Simulation summary

Calculations on an O atom (bonded to 2 In and 1 Ga; 3.07 Å from the defect) at interstitial H (charge -1; as a hydroxyl; nearest metals In at 2.5 Å, Ga at 2.7 Å, In at 2.8 Å, In at 2.8 Å and Ga at 2.9 Å) in amorphous In-Ga-O with In:Ga = 2:1 with r2SCAN (remark: such values missed their lab check; a learned potential made the glass; it may ionize in a larger cell; metals trap two of the electrons, and in HSE06 such forms are almost never as stable as charge +1; includes a lasting rearrangement of the glass) yield a ¹⁷O quadrupolar coupling constant C_Q of 4.90 MHz and an asymmetry ηQ of the quadrupole coupling tensor of 0.85. With r2SCAN, we obtain for an O atom (bonded to 3 Ga; 3.99 Å from the defect) at an O vacancy (charge +2; the missing O was bonded to 3 Ga; nearest metals Ga at 1.6 Å, Ga at 2.3 Å, Ga at 3.0 Å, Ga at 3.2 Å and Ga at 3.3 Å) in amorphous phase of In-Ga-Zn-O with 1:4:1 cation stoichiometry (remark: such values missed their lab check; a learned potential made the glass; includes a lasting rearrangement of the glass) a ¹⁷O quadrupolar coupling constant C_Q of -2.89 MHz and an asymmetry ηQ of the quadrupole coupling tensor of 0.75. Calculations on an O atom (bonded to 1 In and 3 Zn at 1.96 to 2.10 Å) in amorphous In-Zn-O with In:Zn = 1:5 (defect-free, quenched sample 4) with r2SCAN (remark: such values missed their lab check; a learned potential made the glass; the sign means little, as η is near 1) yield a ¹⁷O quadrupolar coupling constant C_Q of 3.15 MHz and an asymmetry ηQ of the quadrupole coupling tensor of 0.92. Calculations on an O atom (bonded to 4 Zn; to 3 Zn without the defect; 3.91 Å from the defect) at an O vacancy with one H 2.9 Å away (charge -1; as H on metal; the missing O was bonded to 4 Zn; the metals nearest to the vacant site are Zn at 1.1 Å, Zn at 1.6 Å, Zn at 2.2 Å, Zn at 3.2 Å and Zn at 3.3 Å) in amorphous phase of In-Ga-Zn-O with 1:1:4 cation stoichiometry with HSE06 on r2SCAN geometries (remark: such values missed their lab check; a learned potential made the glass; metals trap two of the electrons, and in HSE06 such forms are almost never as stable as charge +1; includes a lasting rearrangement of the glass) yield a ¹⁷O quadrupolar coupling constant C_Q of 1.39 MHz. Calculations on an O atom (bonded to 2 In and 1 Ga; 3.37 Å from the defect) at an O vacancy with one H 2.0 Å away (charge -1; as H on metal; the missing O was bonded to 3 In and 1 Ga; the metals nearest to the vacant site are Ga at 1.8 Å, In at 1.8 Å, In at 2.2 Å, In at 2.4 Å and Ga at 3.8 Å) in amorphous phase of In-Ga-Zn-O with 3:2:1 cation stoichiometry with HSE06 on r2SCAN geometries (remark: such values missed their lab check; a learned potential made the glass; it may ionize in a larger cell; metals trap two of the electrons, and in HSE06 such forms are almost never as stable as charge +1) yield a ¹⁷O quadrupolar coupling constant C_Q of 6.31 MHz. With r2SCAN, we obtain for an O atom (bonded to 3 In and 1 Zn; 3.61 Å from the defect) at an O vacancy with one H 2.5 Å away (charge -1; as H on metal; the missing O was bonded to 4 In; the metals nearest to the vacant site are In at 1.6 Å, In at 1.9 Å, In at 2.4 Å, In at 2.6 Å and Zn at 3.6 Å) in amorphous In-Zn-O with In:Zn = 2:1 (remark: such values missed their lab check; a learned potential made the glass; it may ionize in a larger cell; metals trap two of the electrons, and in HSE06 such forms are almost never as stable as charge +1) a ¹⁷O quadrupolar coupling constant C_Q of -2.87 MHz and an asymmetry ηQ of the quadrupole coupling tensor of 0.50. With r2SCAN, we obtain for an O atom (bonded to 3 In; 3.09 Å from the defect) at an O vacancy holding one H (charge -1; as H on metal; the missing O was bonded to 3 In and 1 Zn; nearest metals In at 1.7 Å, Zn at 1.7 Å, In at 2.1 Å, In at 2.5 Å and Ga at 3.6 Å) in a-InGaZnO4 (remark: such values missed their lab check; a learned potential made the glass; it may ionize in a larger cell; metals trap two of the electrons, and in HSE06 such forms are almost never as stable as charge +1) a ¹⁷O quadrupolar coupling constant C_Q of 4.92 MHz and an asymmetry ηQ of the quadrupole coupling tensor of 0.48. With HSE06 on r2SCAN geometries, we obtain for an O atom (bonded to 3 In and 1 Zn; 2.91 Å from the defect) at an O vacancy holding one H (charge +1; as H on metal; the missing O was bonded to 2 In and 2 Zn; nearest metals Zn at 1.8 Å, In at 2.0 Å, In at 2.5 Å, Zn at 2.7 Å and In at 3.5 Å) in amorphous phase of In-Ga-Zn-O with 2:1:3 cation stoichiometry (remark: such values missed their lab check; a learned potential made the glass; the sign means little, as η is near 1) a ¹⁷O quadrupolar coupling constant C_Q of -2.80 MHz. Calculations on an O atom (of a hydroxyl; neighbours Ga at 1.88 Å (which has 4 O), In at 2.15 Å (6 O); H at 0.988 Å; 0.99 Å from the defect) at interstitial H (charge +1; as a hydroxyl; nearest metals Ga at 2.4 Å, In at 2.5 Å, Ga at 2.5 Å, Ga at 2.8 Å and Ga at 3.0 Å) in amorphous phase of In-Ga-Zn-O with 2:3:1 cation stoichiometry with HSE06 on r2SCAN geometries (remark: such values missed their lab check; a learned potential made the glass; includes a lasting rearrangement of the glass; the sign means little, as η is near 1) yield a ¹⁷O quadrupolar coupling constant C_Q of -5.25 MHz and an asymmetry ηQ of the quadrupole coupling tensor of 0.99. Calculations on an O atom (bonded to 1 In and 3 Zn; 3.01 Å from the defect) at interstitial H (charge -1; as a hydroxyl; nearest metals Zn at 2.5 Å, In at 2.8 Å, Zn at 2.9 Å, Zn at 3.1 Å and In at 3.1 Å) in amorphous In-Zn-O with In:Zn = 1:2 with HSE06 on r2SCAN geometries (remark: such values missed their lab check; a learned potential made the glass; it may ionize in a larger cell; metals trap two of the electrons, and in HSE06 such forms are almost never as stable as charge +1) yield a ¹⁷O quadrupolar coupling constant C_Q of 3.04 MHz. Calculations on an O atom (bonded to 1 In and 2 Ga; 3.77 Å from the defect) at interstitial H (charge -1; as a hydroxyl; nearest metals Ga at 2.6 Å, Ga at 2.7 Å, Ga at 2.8 Å, Ga at 2.9 Å and Ga at 3.0 Å) in amorphous In-Ga-O with In:Ga = 1:5 with r2SCAN (remark: such values missed their lab check; a learned potential made the glass; metals trap two of the electrons, and in HSE06 such forms are almost never as stable as charge +1; includes a lasting rearrangement of the glass) yield a ¹⁷O quadrupolar coupling constant C_Q of -4.86 MHz and an asymmetry ηQ of the quadrupole coupling tensor of 0.77. Calculations on an O atom (bonded to 4 In; 2.88 Å from the defect) at an O vacancy holding two H (charge 0; as two H on metals; the missing O was bonded to 2 In and 1 Zn; nearest metals Zn at 1.9 Å, In at 2.2 Å, In at 2.4 Å, Zn at 3.2 Å and In at 3.4 Å) in amorphous In-Zn-O with In:Zn = 5:1 with HSE06 on r2SCAN geometries (remark: such values missed their lab check; a learned potential made the glass; the structure isn't a minimum in HSE06) yield a ¹⁷O quadrupolar coupling constant C_Q of -1.93 MHz. Calculations on an O atom (bonded to 1 In, 1 Ga and 1 Zn at 1.84 to 2.12 Å) (the higher in coupling of 2 such) in amorphous In-Ga-Zn oxide (In:Ga:Zn = 1:3:6) (defect-free, quenched sample 5) with r2SCAN (remark: such values missed their lab check; a learned potential made the glass) yield a ¹⁷O quadrupolar coupling constant C_Q of 5.27 MHz and an asymmetry ηQ of the quadrupole coupling tensor of 0.12. Calculations on an O atom (bonded to 2 Ga and 2 Zn; 3.88 Å from the defect) at interstitial H (charge -1; as a hydroxyl; nearest metals Ga at 2.4 Å, Zn at 2.5 Å, Zn at 2.7 Å, Ga at 3.2 Å and Ga at 3.2 Å) in amorphous Ga-Zn-O with Ga:Zn = 2:1 with HSE06 on r2SCAN geometries (remark: such values missed their lab check; a learned potential made the glass; metals trap two of the electrons) yield a ¹⁷O quadrupolar coupling constant C_Q of -3.60 MHz. Calculations on an O atom (bonded to 2 In and 2 Zn; 3.30 Å from the defect) at an O vacancy (charge +2; the missing O was bonded to 2 In and 2 Zn; nearest metals In at 2.4 Å, In at 2.7 Å, Zn at 2.7 Å, Zn at 2.7 Å and Zn at 2.7 Å) in amorphous In-Zn-O with In:Zn = 1:1 with HSE06 on r2SCAN geometries (remark: such values missed their lab check; a learned potential made the glass) yield a ¹⁷O quadrupolar coupling constant C_Q of -1.77 MHz. Calculations on an O atom (bonded to 4 Zn; 2.93 Å from the defect) at an O vacancy (charge +2; the missing O was bonded to 1 Ga and 3 Zn; nearest metals Zn at 2.3 Å, Zn at 2.4 Å, Zn at 2.7 Å, Ga at 3.0 Å and Ga at 3.5 Å) in amorphous Ga-Zn-O with Ga:Zn = 1:2 with r2SCAN (remark: such values missed their lab check; a learned potential made the glass) yield a ¹⁷O quadrupolar coupling constant C_Q of 1.02 MHz and an asymmetry ηQ of the quadrupole coupling tensor of 0.88. Calculations on an O atom (bonded to 3 Ga; 3.40 Å from the defect) at an O vacancy holding two H (charge +2; as one H on metal and a hydroxyl; the missing O was bonded to 3 Ga; nearest metals Ga at 1.9 Å, Ga at 2.3 Å, Ga at 2.5 Å, Ga at 2.7 Å and Ga at 2.9 Å) in amorphous Ga2O3 with LAK on r2SCAN geometries (remark: such values missed their lab check; a learned potential made the glass) yield a ¹⁷O quadrupolar coupling constant C_Q of 4.96 MHz. With r2SCAN, we obtain for an O atom (bonded to 2 In and 1 Ga; 2.29 Å from the defect) at an O vacancy holding two H (charge +2; as one H on metal and a hydroxyl; the missing O was bonded to 3 Ga; nearest metals Ga at 1.9 Å, Ga at 2.0 Å, Ga at 2.4 Å, In at 3.3 Å and Ga at 3.3 Å) in amorphous In-Ga oxide (In:Ga = 1:1) (remark: such values missed their lab check; a learned potential made the glass) a ¹⁷O quadrupolar coupling constant C_Q of -3.57 MHz and an asymmetry ηQ of the quadrupole coupling tensor of 0.78. With HSE06 on r2SCAN geometries, we obtain for an O atom (bonded to 2 Ga and 2 Zn; 2.62 Å from the defect) at an O vacancy (charge +2; the missing O was bonded to 2 Ga and 1 Zn; nearest metals Ga at 1.6 Å, Ga at 2.0 Å, Zn at 2.0 Å, Zn at 3.0 Å and Zn at 3.4 Å) in amorphous Ga-Zn-O with Ga:Zn = 1:1 (remark: such values missed their lab check; a learned potential made the glass; includes a lasting rearrangement of the glass) a ¹⁷O quadrupolar coupling constant C_Q of -4.14 MHz. Calculations on an O atom (bonded to 1 In, 1 Ga and 1 Zn; to 1 In and 2 Zn without the defect; 1.63 Å from the defect) at interstitial H (charge -1; as a hydroxyl; nearest metals Zn at 2.3 Å, In at 2.6 Å, Ga at 2.8 Å, In at 2.9 Å and Zn at 3.0 Å) in amorphous phase of In-Ga-Zn-O with 5:1:3 cation stoichiometry with r2SCAN (remark: such values missed their lab check; a learned potential made the glass; it may ionize in a larger cell; metals trap two of the electrons, and in HSE06 such forms are almost never as stable as charge +1; the sign means little, as η is near 1) yield a ¹⁷O quadrupolar coupling constant C_Q of -2.21 MHz and an asymmetry ηQ of the quadrupole coupling tensor of 0.97. With HSE06 on r2SCAN geometries, we obtain for an O atom (bonded to 2 In and 2 Zn at 2.02 to 2.13 Å) in amorphous phase of In-Ga-Zn-O with 5:1:6 cation stoichiometry (defect-free, quenched sample 7) (remark: such values missed their lab check; a learned potential made the glass) a ¹⁷O quadrupolar coupling constant C_Q of 3.22 MHz. With LAK on r2SCAN geometries, we obtain for an O atom (bonded to 2 Ga and 1 Zn; 2.96 Å from the defect) at an O vacancy (charge 0; the missing O was bonded to 2 Ga and 1 Zn; nearest metals Ga at 1.5 Å, Ga at 1.5 Å, Zn at 2.1 Å, Zn at 3.0 Å and Zn at 3.4 Å) in amorphous Ga-Zn-O with Ga:Zn = 1:5 (remark: such values missed their lab check; a learned potential made the glass) a ¹⁷O quadrupolar coupling constant C_Q of 3.22 MHz. With LAK on r2SCAN geometries, we obtain for an O atom (bonded to 3 Ga; 2.74 Å from the defect) at an O vacancy (charge 0; the missing O was bonded to 3 Ga; nearest metals Ga at 1.4 Å, Ga at 1.6 Å, Ga at 2.0 Å, Ga at 2.8 Å and Zn at 3.1 Å) in amorphous Ga-Zn-O with Ga:Zn = 5:1 (remark: such values missed their lab check; a learned potential made the glass) a ¹⁷O quadrupolar coupling constant C_Q of 4.39 MHz. Calculations on an O atom (neighbours Ga at 1.90 Å (which has 4 O), Ga at 1.95 Å (4 O), Ga at 2.16 Å (5 O), In at 2.29 Å (6 O); 2.85 Å from the defect) at an O vacancy holding one H (charge -1; as H on metal; the missing O was bonded to 1 In and 2 Ga; nearest metals Ga at 1.5 Å, In at 1.6 Å, Ga at 2.3 Å, Ga at 3.3 Å and In at 3.4 Å) in amorphous In-Ga oxide (In:Ga = 1:2) with r2SCAN (remark: such values missed their lab check; a learned potential made the glass; metals trap two of the electrons, and in HSE06 such forms are almost never as stable as charge +1) yield a ¹⁷O quadrupolar coupling constant C_Q of -2.85 MHz and an asymmetry ηQ of the quadrupole coupling tensor of 0.34. Calculations on an O atom (bonded to 1 Ga and 3 Zn; 3.06 Å from the defect) (the higher in coupling of 2 such) at interstitial H (charge -1; as H on metal; nearest metals Zn at 1.6 Å, In at 1.9 Å, Ga at 2.5 Å, Ga at 3.0 Å and Ga at 3.4 Å) in amorphous phase of In-Ga-Zn-O with 1:1:2 cation stoichiometry with HSE06 on r2SCAN geometries (remark: such values missed their lab check; a learned potential made the glass; usually not the lowest form at this charge; includes a lasting rearrangement of the glass) yield a ¹⁷O quadrupolar coupling constant C_Q of -1.46 MHz. With LAK on r2SCAN geometries, we obtain for an O atom (bonded to 1 In and 3 Zn; 3.77 Å from the defect) at two interstitial H from a split H2 (charge 0; as one H on metal and a hydroxyl; the metals nearest to either H are Zn at 1.6 Å, Zn at 1.7 Å, Zn at 2.5 Å, Zn at 2.5 Å and In at 2.7 Å) in amorphous In-Zn-O with In:Zn = 1:3 (remark: such values missed their lab check; a learned potential made the glass; includes a lasting rearrangement of the glass) a ¹⁷O quadrupolar coupling constant C_Q of 5.05 MHz. With HSE06 on r2SCAN geometries, we obtain for an O atom (bonded to 1 Ga and 3 Zn; 3.26 Å from the defect) at an O vacancy (charge 0; the missing O was bonded to 2 Ga and 2 Zn; nearest metals Ga at 1.3 Å, Zn at 1.8 Å, Zn at 2.0 Å, Ga at 2.4 Å and Ga at 3.2 Å) in amorphous phase of In-Ga-Zn-O with 1:2:1 cation stoichiometry (remark: such values missed their lab check; a learned potential made the glass; includes a lasting rearrangement of the glass) a ¹⁷O quadrupolar coupling constant C_Q of -3.17 MHz. Calculations on an O atom (bonded to 3 In and 1 Ga at 1.95 to 2.24 Å) in amorphous phase of In-Ga-Zn-O with 3:1:1 cation stoichiometry (defect-free, quenched sample 6) with HSE06 on r2SCAN geometries (remark: such values missed their lab check; a learned potential made the glass) yield a ¹⁷O quadrupolar coupling constant C_Q of -1.80 MHz. With r2SCAN, we obtain for an O atom (bonded to 2 In and 2 Ga; 3.40 Å from the defect) at interstitial H (charge +1; as a hydroxyl; nearest metals Zn at 2.5 Å, Zn at 2.5 Å, In at 2.6 Å, In at 2.7 Å and In at 2.8 Å) in amorphous phase of In-Ga-Zn-O with 1:3:2 cation stoichiometry (remark: such values missed their lab check; a learned potential made the glass) a ¹⁷O quadrupolar coupling constant C_Q of -2.85 MHz and an asymmetry ηQ of the quadrupole coupling tensor of 0.59. With r2SCAN, we obtain for an O atom (bonded to 4 In at 2.10 to 2.22 Å) in amorphous phase of In-Ga-Zn-O with 4:1:1 cation stoichiometry (defect-free, quenched sample 5) (remark: such values missed their lab check; a learned potential made the glass) a ¹⁷O quadrupolar coupling constant C_Q of -1.84 MHz and an asymmetry ηQ of the quadrupole coupling tensor of 0.32.